DFT results

Formula  Symmetry  Functional  Formation energy [eV per atom]
LiNa3Te2  Pn-3m, no. 224  DFT-PBEsol  -0.89
B2GaN2P  P3m1, no. 156  DFT-PBEsol  -0.47